Calculations on a sheet of ZrPt2S2Se4 (Cm, monoclinic) (1 ML) with optB88-vdW (remark: doubtful) yield an ionization potential of 5.77 eV. With HISS, we obtain for the (100) facet of α-V2O5 (thickness t = 7.1 Å) an ionization potential of 9.51 eV. Calculations on a (110) film of CaSnO3 (about 12 Å thick (on the ordered crystal's own axes), with Ba for the outermost Ca) with PBEsol+D3(BJ) (remark: doubtful: the cells may differ in a second way, such as a distortion that only some of them made, so their differences needn't come from the stated change) yield an ionization potential of 4.16 eV. With MS-PBEl, we obtain for the (11-20) facet of CdSnAsSb (R3m, rhombohedral) (thickness t = 8.9 Å) an ionization potential of 4.71 eV. Calculations on the (100) facet of baryte (BaSO4) (thickness t = 8.8 Å) with r²SCAN+D3(BJ)-ATM yield an ionization potential of 6.30 eV. With HSE06, we obtain for the (11-20) surface of Rb2LiRhH6 (P-3m1) (8.9 Å film) an ionization potential of 5.33 eV. Calculations on the (11-20) facet of InSiO3 (P-31m, trigonal) (thickness t = 4.8 Å) with r²SCAN yield an ionization potential of 7.44 eV. With r²SCAN, we obtain for the (11-20) surface of CsClF6 (R-3) (15.8 Å film) an ionization potential of 8.11 eV. Calculations on a (11-20) film of FrZnBi (~9 Å thick) with HSE06 (remark: doubtful: this k-mesh is coarse for a metal) yield an ionization potential of 3.72 eV. With PBEsol, we obtain for the (11-20) facet of CsYCdBr6 (P312, trigonal) (thickness t = 3.6 Å) an ionization potential of 6.38 eV. With PBEsol, we obtain for the (11-20) facet of HgZn4SeTe4 (R3m, rhombohedral) (thickness t = 4.3 Å) an ionization potential of 5.39 eV. With HISS+SOC, we obtain for the (11-20) facet of Mg2Pb3S3Se2 (R3m, rhombohedral) (thickness t = 6.0 Å) an ionization potential of 5.15 eV. Calculations on the (100) facet of RbLi2F3 (I4/mmm, tetragonal) (thickness t = 7.7 Å) with r²SCAN yield an ionization potential of 7.20 eV. Calculations on the (100) facet of MgGa2SiN4 (I-42m, tetragonal) (thickness t = 11.4 Å) with N12 yield an ionization potential of 5.71 eV. Calculations on the (11-20) facet of MgCuAs (P3m1, trigonal) (thickness t = 8.2 Å) with HSE03 yield an ionization potential of 4.61 eV. With HSE06, we obtain for the (11-20) facet of In5NP4 (R3m, rhombohedral) (thickness t = 4.0 Å) an ionization potential of 5.96 eV. With r²SCAN, we obtain for a (11-20) film of CaZrP2 (about 9 Å thick (on the ordered crystal's own axes), with Cd for the outermost Ca) an ionization potential of 4.74 eV. Calculations on the (010) surface of Ga2AlP3 (Cc) (17.3 Å film) with HSEsol yield an ionization potential of 5.90 eV. With r²SCAN, we obtain for the (101) facet of SrGaAlSe4 (P4/nbm, tetragonal) (thickness t = 9.6 Å) an ionization potential of 5.96 eV. Calculations on the (110) facet of Pb3S2I2 (C2/m, monoclinic) (thickness t = 12.3 Å) with r²SCAN yield an ionization potential of 5.62 eV. Calculations on the (100) surface of Mg3SSe2 (Immm) (7.6 Å film) with LDA yield an ionization potential of 5.37 eV. When Se (P3121) is measured, the ionisation energy is 6 eV (photoemission threshold). Calculations on the (111) facet of Se (Pm-3m, cubic) (thickness t = 9.7 Å) with r²SCAN yield an ionization potential of 6.17 eV. Calculations on the (10-11) surface of CaTiO3 (R-3) (8.7 Å film) with HSE06 yield an ionization potential of 5.83 eV. Calculations on the (100) surface of CdHgOSe (Pca21) (10.0 Å film) with PBEsol yield an ionization potential of 5.49 eV.